DFT results

We ran TPSS on HfCo6Ge4Si2 (P-6m2) and found that its calculated band-gap energy is 0.00 eV.

We ran PBE+D3(BJ) on HfVSSe3 (P3m1) (+1% uniaxial strain along [1-100]) and found that its calculated band-gap energy is 0.00 eV.